First-principles data

r²SCAN+D3(BJ)-ATM+SOC gives intermetallic Hf3Nb5Ru4 (I4/mmm) (+2% [001] uniaxial strain) a volume per atom of 17.2 Å³/atom. r2SCAN meta-GGA predicts that GeSi9 (Imm2) has a volume per atom of 20.3 Å³/atom. BEEF-vdW gives mercury aluminum lead bromide (HgAl2PbBr4) (C2/m) a volume per atom of 35.9 Å³/atom. HISS predicts that ZnCu2GeTe4 (I-42m) (-1.5% [110] uniaxial strain) has a volume per atom of 26.9 Å³/atom.